Computed values

Formula & System & Functional & Remark & Thermochemical onset at 0 K [eV] \\
\hline
the gas-phase dissociative ionization e⁻ + RuMe(CO)2 → RuMe(CO) + CO⁺ + 2 e⁻ & - & PBE0-D3(BJ)//ωB97X-D3(BJ) & not checked against measurements & 15.78 \\
the gas-phase dissociative ionization e⁻ + Al(iBu)Cl2 → AlCl2 + iBu⁺ (rearranged) + 2 e⁻ & - & PBE0-D3(BJ)//ωB97X-D3(BJ) & not checked against measurements & 9.70 \\
gas-phase dissociative electron attachment e⁻ + Hf(NMe2)3(OMe) → Hf(NMe2)3 + OCH3⁻ & - & ωB97M-V//ωB97X-D3(BJ) & not checked against measurements & 3.84 \\
the gas-phase dissociative electron attachment e⁻ + AlCl(NEtMe) → AlCl⁻ + NEtMe & - & PBE0-D3(BJ)//ωB97X-D3(BJ) & not checked against measurements & 1.63 \\
gas-phase dissociative ionization e⁻ + n-C6H14 → CH3CHCH2CH2CH2CH3⁺ + H + 2 e⁻ & parent molecule: hexane & r2SCAN-D4//ωB97X-D3(BJ) & - & 10.96 \\
gas-phase ion-pair formation e⁻ + SeMe(SMe) → SeMe⁺ + SMe⁻ + e⁻ & - & ωB97M-V//ωB97X-D3(BJ) & not checked against measurements & 9.39 \\
gas-phase DEA reaction HOCO + e⁻ → CO2 + H⁻ & parent molecule: hydroxyformyl radical & CCSD(T)//ωB97X-D3(BJ) & not checked against measurements & -0.77 \\
MoO⁺ + O + 2e⁻ channel in electron ionization of gaseous MoO2 & - & r2SCAN-D4//ωB97X-D3(BJ) & not checked against measurements; a ground state's spin is unsure & 14.23 \\
gas-phase dissociative ionization e⁻ + SbEt3 → SbEt2⁺ + C2H5 + 2 e⁻ & - & PBE0-D3(BJ)//ωB97X-D3(BJ) & not checked against measurements & 9.51 \\
the gas-phase dissociative electron attachment e⁻ + SiMe2(OMe)2 → SiMe2(OMe)⁻ + OCH3 & - & CCSD(T)//ωB97X-D3(BJ) & not checked against measurements & 4.27 \\
reaction Ru(CO)(N2)(g) + e⁻ → Ru(CO)⁻(g) + N2(g) & - & B2GP-PLYP-D3(BJ)//ωB97X-D3(BJ) & not checked against measurements; spin-contaminated & -0.16 \\
dissociative ionization of gaseous Cu(OH) by electron impact yielding Cu⁺ + OH + 2 e⁻ & - & ωB97M-V//ωB97X-D3(BJ) & not checked against measurements & 10.84 \\
production of SiH3O⁻ plus InCl2 by dissociative attachment of a free electron to vapor-phase InCl2(OSiH3) & - & CCSD(T)//ωB97X-D3(BJ) & not checked against measurements & 0.54 \\
the gas-phase dissociative electron attachment e⁻ + AsH2(SiMe3) → AsH(SiMe3)⁻ + H & - & PBE0-D3(BJ)//ωB97X-D3(BJ) & not checked against measurements & 1.54 \\
gas-phase dissociative ionization e⁻ + PH(OMe) → P(OMe) + H⁺ + 2 e⁻ & - & CCSD(T)//ωB97X-D3(BJ) & not checked against measurements & 16.71 \\
the gas-phase dissociative electron attachment e⁻ + BCl(PH3) → BCl⁻ + PH3 & - & ωB97M-V//ωB97X-D3(BJ) & not checked against measurements; a ground state's spin is unsure; the neutral has a lower form & 0.14 \\